Calculated properties

When a Sb dopant on a Si site in beta-N4Si3 (M_tot = 0 μ_B at q = +1, M_tot = 1 μ_B at q = 0) is calculated with HSE06 + one-dimensional multiphonon theory (remark: one charge is never the lowest (negative U); such values missed their lab check badly, and real capture can be far faster), the direct multiphonon hole capture cross-section at 300 K, charge state 0 is 4.3e-23 cm², the direct multiphonon hole capture cross-section at 150 K, charge state 0 is 9.9e-24 cm², the direct multiphonon hole capture cross-section at 450 K, charge state 0 is 2.7e-22 cm², the direct multiphonon hole capture coefficient at 300 K for the defect in charge state 0 is 5e-16 cm³/s and the activation energy of the hole capture cross section near 300 K for charge state 0 is 0.09 eV. We ran DD-r²SCAN + one-dimensional multiphonon theory with HSE06 coupling on a Rh dopant on a Si site in 4H-CSi (P6_3mc) (Si(h) site, total magnetization 1 μ_B (q = 0) and 2 μ_B (q = -1)) (remark: from an extrapolated curve; other routes probably dominate; such values missed their lab check badly, and real capture can be far faster) and found that its direct nonradiative multiphonon electron capture cross section at T = 300 K, initial charge state 0 is 1.1e-18 cm². When the Al–vacancy pair in diamond cubic Si (Fd-3m) (M_tot = 2 μ_B at q = -1, M_tot = 1 μ_B at q = -2) is calculated with HSE06 + one-dimensional multiphonon theory (remark: the spin is unsure; it has rearranged away from the named sites; from an extrapolated curve; such values missed their lab check badly, and real capture can be far faster), the direct nonradiative multiphonon electron capture cross section at T = 300 K, initial charge state -1 is 2.2e-17 cm², the direct nonradiative multiphonon electron capture cross section at T = 150 K, initial charge state -1 is 5.5e-18 cm², the direct nonradiative multiphonon electron capture cross section at T = 450 K, initial charge state -1 is 3.6e-17 cm², the electron capture coefficient Cn at 300 K by direct multiphonon capture, initial charge state -1 is 4.5e-10 cm³/s and the activation energy of the electron capture cross-section near 300 K, charge state -1 is 0.04 eV. When an Ag dopant on a Ga site in GaInO4Zn (P2/m) (cation-ordered cell, M = 1 μB at charge +1, M = 0 μB at charge 0) is calculated with r²SCAN + one-dimensional multiphonon theory with HSE06 coupling (remark: one charge would lose its carrier to a band; depends on the cell's size; other routes probably dominate; such values missed their lab check badly, and real capture can be far faster), the direct multiphonon hole capture cross-section at 300 K, charge state 0 is 6.1e-21 cm². We ran r²SCAN + one-dimensional multiphonon theory with HSE06 coupling on interstitial Mo in m-HfO2 (M_tot = 1 μ_B at q = -1, M_tot = 0 μ_B at q = -2) (remark: the carrier changes its orbital on the way; such values missed their lab check badly, and real capture can be far faster) and found that its direct nonradiative multiphonon electron capture cross section at T = 300 K, initial charge state -1 is 1.5e-19 cm². When a Rh dopant on a Ga site in wurtzite GaN (P6_3mc) (M_tot = 1 μ_B at q = +1, M_tot = 2 μ_B at q = 0) is calculated with r²SCAN + one-dimensional multiphonon theory with HSE06 coupling (remark: from an extrapolated curve; such values missed their lab check badly, and real capture can be far faster), the direct multiphonon hole capture cross-section at 300 K, charge state 0 is 2.6e-16 cm². We ran DD-r²SCAN + one-dimensional multiphonon theory with HSE06 coupling on interstitial H in wurtzite AlN (P63mc) (net spin 0 μB at charge +1 and 1 μB at charge 0, in a metastable form at charge +1) (remark: one charge is never the lowest (negative U); one vibration describes it poorly; from an extrapolated curve; other routes probably dominate; such values missed their lab check badly, and real capture can be far faster) and found that its direct nonradiative multiphonon electron capture cross section at T = 300 K, initial charge state +1 is 1.2e-13 cm². When a Ni dopant on a Ga site in beta-Ga2O3 (C2/m) (Ga site with O coordination number 6 and average bond distance 2.00 Å, supercell moment 1 μB for charge 0, 2 μB for charge -1) is calculated with HSE06 + one-dimensional multiphonon theory (remark: a lower electronic state was found; depends on where the coupling is taken; such values missed their lab check badly, and real capture can be far faster), the direct nonradiative multiphonon electron capture cross section at T = 300 K, initial charge state 0 is 3.1e-19 cm², the direct nonradiative multiphonon electron capture cross section at T = 150 K, initial charge state 0 is 1.4e-19 cm², the direct nonradiative multiphonon electron capture cross section at T = 450 K, initial charge state 0 is 8.3e-19 cm², the electron capture coefficient Cn at 300 K by direct multiphonon capture, initial charge state 0 is 7e-12 cm³/s and the activation energy of the electron capture cross-section near 300 K, charge state 0 is 0.05 eV.